First-principles data

Calculations on Zn6As2PBr3 (P1) with DFT (LDA) (remark: doubtful: it includes the strain energy of another functional's geometry) yield an E_form of -0.40 eV atom⁻¹.
With PBE+D3, we obtain for As substituting for S (site 2 of 3) in Sn2S3Se (C2/m) (8.33% As) (remark: doubtful) a net spin magnetisation per cell of 0.111 μ_B and a largest on-site spin moment of 0.055 μ_B.